Crystal  System  Method  Remark  Result
amorphous SiO$_2$ with 4.1 OH/nm²  reaction O-H* + SiMe3(NC4H8) → O-SiMe3* + pyrrolidine (first ligand exchange), in-plane supercell area 1.45 nm²  ωB97M-V//r²SCAN+rVV10  not checked against measurements; one patch of a glass that a learned potential made  E$_{ads}$ before reaction (negative = bound) -1.16 eV; ΔE$_{rxn}$ from the separated reactants to the separated products -0.98 eV; reaction energy from separated reactants to adsorbed products, before desorption -1.86 eV; E$_{des}$ of the gaseous product 0.88 eV
clean (110) surface of molybdenum in comparison with amorphous SiO$_2$ bearing 4.1 OH per square nanometer  initial uptake of (cyclopentadienyl)tris(dimethylamido)hafnium with no inhibitor, P$_{prec}$ = 10 Pa  transition-state theory on r²SCAN+rVV10 (no better than guessing on published processes)  this method missed its lab check on sticking probabilities; first steps on ideal surfaces, not a film's selectivity; one patch of a glass that a learned potential made; the slab has a lower form; this approach missed its lab check on selectivity; uptake on Mo(110) may be too high  log10 of the ratio of the uptake rate on Mo(110) to that on SiO$_2$ at 150 °C 0.0; log10 of the ratio of the uptake rate on Mo(110) to that on SiO$_2$ at 250 °C 0.0; log10 of the ratio of the uptake rate on Mo(110) to that on SiO$_2$ at 350 °C 0.0